Computed values

tetragonal YBrF (P4/nmm, #129) | r2SCAN+rVV10 | V/N: 20 Å³ per atom
orthorhombic KTaB₂O₆ (Pmn2₁, #31) | r²SCAN | V/N: 13 Å³ per atom
orthorhombic K₃AgTi₂O₆ (Amm2, #38) | r²SCAN | V/N: 15 Å³ per atom
monoclinic VReO₆ (C2, #5) | HSE06 | V/N: 13 Å³ per atom
orthorhombic Bi₂S₂IBr (Pmc2₁, #26) | rev-vdW-DF2 | V/N: 29 Å³ per atom
BiInF6 (R-3) | r2SCAN+rVV10 | V/N: 16 Å³ per atom
Li2Lu4YCu3 (P4/mmm) | r²SCAN | V/N: 21 Å³ per atom
CaCd2 (Imma) | r²SCAN | V/N: 26 Å³ per atom